DFT results

We ran r2SCAN+D3(BJ)+SOC on arsenic incorporated on the sulfur sublattice (As(S)) (site 7 of 10) in Ta3S5 [P1, #1] (site fraction 1/20) (remark: doubtful: it includes the strain energy of another functional's geometry) and found that its substitution energy is 2.3 eV.
When Zr4Ta2C5 [C2/m, #12] is calculated with r2SCAN meta-GGA, the density of states within about 0.4 eV of the Fermi level is 0.275 states/eV per atom.
When the (110) Ti2Nb2CN3 surface [P4/mmm, #123] (film 4.3 angstroms in thickness) is calculated with DFT (PBEsol), the density of states within about 0.2 eV of the Fermi level is 0.611 states/eV per atom.
We ran HISS on a (110)-oriented slab of Ta8Zn (≈14-Å-thick layer) and found that its work function is 5.2 eV.
We ran PET-OMat-S (machine-learned potential) on Nb4SiBi2 [I4/mcm] and found that its volume is 20 Å³/atom.
When the (001) LaPd4Ge2 surface [P42/mnm, #136] (film 3.9 angstroms in thickness) is calculated with DFT (PBEsol) (remark: doubtful), the density of states within about 0.2 eV of the Fermi level is 0.954 states/eV per atom.
We ran OFR2 on gallium incorporated on the germanium sublattice (Ga(Ge)) (site 2 of 3) in ZrMn6Ge6 [P6/mmm, #191] (doped with 16.7% gallium) and found that its density of states within about 0.4 eV of the Fermi level is 0.492 states/eV per atom, its spin polarisation near the Fermi level is 19.76 %, its net spin moment of the cell is 11.71 μB and its largest spin moment on one atom is 2.142 μB.
We ran optB88-vdW on a neutral Ti vacancy (site 2 of 4) in Ti8ZnSb2 [P-1] (33-atom cell) (remark: doubtful: the average over energy may be far from the value at the Fermi level itself, and can even change the other way) and found that its density of states within about 0.4 eV of the Fermi level is 1.191 states/eV per atom.